[PET-MAD-S 1.6 (machine-learned potential)] As1 Ga3 P1 Sb1 (P3m1): bulk modulus = 62 GPa